Calculated properties

With HSE06 (partly with r2SCAN force constants) + 3- and 4-phonon and isotope scattering, we obtain for rutile SnO2 (space group P42/mnm) (remark: not checked against measurements) an average phonon scattering rate at 1.5 THz and 300 K of 14 ns⁻¹, an average phonon scattering rate at 2 THz and 300 K of 25 ns⁻¹, an average phonon scattering rate at 3 THz and 300 K of 51 ns⁻¹, an average phonon scattering rate at 4 THz and 300 K of 90 ns⁻¹, an average phonon scattering rate at 6 THz and 300 K of 170 ns⁻¹ and an average phonon scattering rate at 8 THz and 300 K of 220 ns⁻¹. With PBEsol (partly with r2SCAN force constants) + 3- and 4-phonon and isotope scattering, we obtain for rhombohedral ZnInGaO<sub>4</sub> (space group R3m) (ordered model) (remark: not checked against measurements; the real, disordered material conducts heat much less well) an average phonon scattering rate at 0.5 THz and 300 K of 1.8 ns⁻¹, an average phonon scattering rate at 1 THz and 300 K of 8.1 ns⁻¹, an average phonon scattering rate at 1.5 THz and 300 K of 21 ns⁻¹, an average phonon scattering rate at 2 THz and 300 K of 38 ns⁻¹, an average phonon scattering rate at 3 THz and 300 K of 120 ns⁻¹ and an average phonon scattering rate at 4 THz and 300 K of 180 ns⁻¹. With PBEsol (partly with r2SCAN force constants) + 3- and 4-phonon and isotope scattering, we obtain for tetragonal GeO<sub>2</sub> (remark: not checked against measurements) an average phonon scattering rate at 1.5 THz and 300 K of 16 ns⁻¹, an average phonon scattering rate at 2 THz and 300 K of 29 ns⁻¹, an average phonon scattering rate at 3 THz and 300 K of 55 ns⁻¹, an average phonon scattering rate at 4 THz and 300 K of 95 ns⁻¹, an average phonon scattering rate at 6 THz and 300 K of 220 ns⁻¹ and an average phonon scattering rate at 8 THz and 300 K of 240 ns⁻¹.